Computed values

Ag2HgGeTe4(102) surface (I-42m) by r²SCAN+rVV10 → surface energy 0.4 J/m2
ZrTi2O6 (Pbcn) by r²SCAN+U → density 4.94 g/cm³; vs lab value: density = 4.77 g/cm³ (srilankite)
Sc3NbN4 (R-3m) by DFT (r2SCAN) → volume 11 Å³/atom
Na6Cd2O2(O2)3 (R3m) by r²SCAN+rVV10 → net magnetic moment 0.0 μB/atom
Co2SbTe (P-6m2) by DFT (r2SCAN) → formation energy 0.0 eV/atom
Cu2Se3 (P21/m) by HSE06+D3 → volume 21 Å³/atom
BaNi2HfO6 (Pm) by r²SCAN+U → volume 13 Å³/atom
Ba3RhSe5 (P21) by DFT (r2SCAN) → volume 31 Å³/atom
Hf3IrC2 (P63/mmc) by DFT (r2SCAN) → calculated band gap 0.0 eV
Y2CoTi2N5 (Immm) by DFT (r2SCAN) → formation energy -1.5 eV/atom
KV2NSe2(001) surface (P4/mmm) by DFT (r2SCAN) → surface energy 0.3 J/m2
BaSrTiF6 (Pbcn) by r²SCAN+U → calculated band gap 1.7 eV
AgNiFeSnO5 (Cmc21) by r²SCAN+U → shear modulus 42 GPa, Young's modulus 116 GPa
Cd5Fe18O32 (R3m) by r²SCAN+U → volume 12 Å³/atom
Cu3FeRh4O9 (Cmc21) by r²SCAN+U → volume 11 Å³/atom
Cs2LiCl3 (Pnma) by PBE0 → net magnetic moment 0.0 μB/atom
BiAlSe2F4 (P3) by r²SCAN+rVV10 → net magnetic moment 0.0 μB/atom
YMg3AsP2 (Pnma) by r²SCAN+rVV10 → net magnetic moment 0.0 μB/atom
InGaBiSb (R3m) by r²SCAN+rVV10 → net magnetic moment 0.0 μB/atom
HoCCl6 (P2/m) by r²SCAN+rVV10 (remark: 4f levels left out) → calculated band gap 3.4 eV
Fe5B12N12Se2S3 (P1) by DFT (r2SCAN) → volume 13 Å³/atom
V15WFe32Al16 (Im-3m) by DFT (r2SCAN) → formation energy -0.2 eV/atom
MnFe4In5O15 (Cmcm) by r²SCAN+U → volume 12 Å³/atom
CuSiO3 (Amm2) by r²SCAN+U+rVV10 → bulk modulus 89 GPa
Y2Sc3Ni3 (Pccn) by DFT (r2SCAN) → formation energy -0.3 eV/atom
FeSi3 (P2/m) by PET-MAD, harmonic, on a structure that the potential relaxed and DFT didn't → lowest optical phonon at Γ (negative if imaginary) by a learned potential 159 cm⁻¹, highest phonon at Γ without the LO shift by a learned potential 497 cm⁻¹, lowest phonon among the waves that double the cell (negative if imaginary) by a learned potential 92 cm⁻¹, most imaginary phonon (negative, or 0 if there is none) by a learned potential 0 cm⁻¹, top of the phonon spectrum by a learned potential 497 cm⁻¹, mean phonon frequency by a learned potential 294 cm⁻¹
NiCoSnS4 (Pnma) by r²SCAN+rVV10 → density 5.33 g/cm³, energy above competing phases 129 meV/atom, cohesive energy 4.09 eV/atom, states at Fermi level 0.28 per eV per atom
Cu2Sb-type MnAlGe(100) surface (P4/nmm) by DFT (r2SCAN) → work function 4.6 eV
Sr4Tc5O15 (P4/m) by DFT (r2SCAN) → volume 13 Å³/atom
ordered Mg0.25Zn0.75Se (I-42m) by DFT (r2SCAN) → density 4.72 g/cm³, energy above competing phases 11 meV/atom, cohesive energy 3.02 eV/atom
Cr2NiIn (P21/m) by DFT (r2SCAN) → net magnetic moment 0.0 μB/atom
Mn2PbAs (P-3m1) by DFT (r2SCAN) → volume 22 Å³/atom